## Cl-covered Si(001)-2×1, strained by +3.0% in its plane, reaction H(g) + Cl* → HCl(g) (abstraction by a radical) at a surface Si atom, 2.51 nm² cell
r2SCAN+rVV10 results
remark: not checked against measurements
adsorption energy before reaction (negative if bound): -0.07 eV
reaction energy ΔE, separated reactants → separated products: -0.38 eV
reaction energy to the adsorbed product state, referenced to the separated reactants, before desorption: -0.59 eV
product desorption energy: 0.21 eV

## β-Si3N4(0001) with 6.0 NH2 and 6.0 NH per nm², reaction N-H* + AlMe2(OiPr) → N-AlMe(OiPr)* + CH4 (first ligand exchange), 1.50 nm² cell
rev-vdW-DF2//r2SCAN+rVV10 results
remark: not checked against measurements
adsorption energy before reaction (negative if bound): -1.58 eV
reaction energy ΔE, separated reactants → separated products: -1.39 eV
ΔE_rxn from the separated reactants to the separated products, at the most favourable site found: -2.05 eV
reaction energy to the adsorbed product state, referenced to the separated reactants, before desorption: -1.53 eV
product desorption energy: 0.14 eV